Formula  Space group  Functional  Result
MgHfZn11  C2/m  DFT (r2SCAN)  imaginary dielectric function ε_2 (interband only) at 3 eV 24; imaginary dielectric function ε_2 (interband only) at 5 eV 4.6
Ir2 La1 Mg5  Immm  DFT (r2SCAN)  imaginary dielectric function ε_2 (interband only) at 3 eV 11; imaginary dielectric function ε_2 (interband only) at 5 eV 4.1
LaAu2In  P63/mmc  DFT (r2SCAN)  imaginary dielectric function ε_2 (interband only) at 3 eV 10; imaginary dielectric function ε_2 (interband only) at 5 eV 7.1
Ca6IrAg5  Cmmm  DFT (r2SCAN)  imaginary dielectric function ε_2 (interband only) at 0.5 eV 34; imaginary dielectric function ε_2 (interband only) at 0.75 eV 25; imaginary dielectric function ε_2 (interband only) at 1 eV 22; imaginary dielectric function ε_2 (interband only) at 1.25 eV 17; imaginary dielectric function ε_2 (interband only) at 1.5 eV 14; imaginary dielectric function ε_2 (interband only) at 2 eV 8.9
Au4 La2 Sb1 Sn1  P3̄m1  DFT (r2SCAN)  imaginary dielectric function ε_2 (interband only) at 3 eV 13; imaginary dielectric function ε_2 (interband only) at 5 eV 6.6
C4 Ta1 Ti3  Cmmm  DFT (r2SCAN)  imaginary dielectric function ε_2 (interband only) at 3 eV 18; imaginary dielectric function ε_2 (interband only) at 5 eV 11
CaRh2Al9  I41/amd  DFT (r2SCAN)  imaginary dielectric function ε_2 (interband only) at 3 eV 16; imaginary dielectric function ε_2 (interband only) at 5 eV 9.2
Mg3 Rh2 Ru1 Sn3  P6̄2m  DFT (r2SCAN)  imaginary dielectric function ε_2 (interband only) at 3 eV 9.5; imaginary dielectric function ε_2 (interband only) at 5 eV 8.3
Ge2 Sc6 Se3 Sn1  C2/m  DFT (r2SCAN)  imaginary dielectric function ε_2 (interband only) at 0.5 eV 19; imaginary dielectric function ε_2 (interband only) at 0.75 eV 16; imaginary dielectric function ε_2 (interband only) at 1 eV 16; imaginary dielectric function ε_2 (interband only) at 1.25 eV 16; imaginary dielectric function ε_2 (interband only) at 1.5 eV 18; imaginary dielectric function ε_2 (interband only) at 2 eV 14
B2 Fe4 Sc1  Cmmm  DFT (r2SCAN)  imaginary dielectric function ε_2 (interband only) at 3 eV 15; imaginary dielectric function ε_2 (interband only) at 5 eV 6.6
Cu1 Ga1  P6/mmm  DFT (r2SCAN)  imaginary dielectric function ε_2 (interband only) at 0.5 eV 50; imaginary dielectric function ε_2 (interband only) at 0.75 eV 42; imaginary dielectric function ε_2 (interband only) at 1 eV 50; imaginary dielectric function ε_2 (interband only) at 1.25 eV 38; imaginary dielectric function ε_2 (interband only) at 1.5 eV 28; imaginary dielectric function ε_2 (interband only) at 2 eV 24
Ga5 Hf3  Cmcm  DFT (r2SCAN)  imaginary dielectric function ε_2 (interband only) at 0.5 eV 48; imaginary dielectric function ε_2 (interband only) at 0.75 eV 36; imaginary dielectric function ε_2 (interband only) at 1 eV 30; imaginary dielectric function ε_2 (interband only) at 1.25 eV 28; imaginary dielectric function ε_2 (interband only) at 1.5 eV 25; imaginary dielectric function ε_2 (interband only) at 2 eV 21
Cu1 Rh4 Ta3  Pmma  DFT (r2SCAN)  imaginary dielectric function ε_2 (interband only) at 3 eV 20; imaginary dielectric function ε_2 (interband only) at 5 eV 13
Ge1 Pt1 Zr1  Pnma  DFT (r2SCAN)  imaginary dielectric function ε_2 (interband only) at 0.5 eV 28; imaginary dielectric function ε_2 (interband only) at 0.75 eV 21; imaginary dielectric function ε_2 (interband only) at 1 eV 24; imaginary dielectric function ε_2 (interband only) at 1.25 eV 32; imaginary dielectric function ε_2 (interband only) at 1.5 eV 29; imaginary dielectric function ε_2 (interband only) at 2 eV 23
Ba1 Mg4 Zn9  I4/mcm  DFT (r2SCAN)  imaginary dielectric function ε_2 (interband only) at 0.5 eV 135; imaginary dielectric function ε_2 (interband only) at 0.75 eV 85; imaginary dielectric function ε_2 (interband only) at 1 eV 56; imaginary dielectric function ε_2 (interband only) at 1.25 eV 46; imaginary dielectric function ε_2 (interband only) at 1.5 eV 41; imaginary dielectric function ε_2 (interband only) at 2 eV 27
La1 Mg10 Zn2  Fmmm  DFT (r2SCAN)  imaginary dielectric function ε_2 (interband only) at 0.5 eV 93; imaginary dielectric function ε_2 (interband only) at 0.75 eV 73; imaginary dielectric function ε_2 (interband only) at 1 eV 58; imaginary dielectric function ε_2 (interband only) at 1.25 eV 55; imaginary dielectric function ε_2 (interband only) at 1.5 eV 45; imaginary dielectric function ε_2 (interband only) at 2 eV 20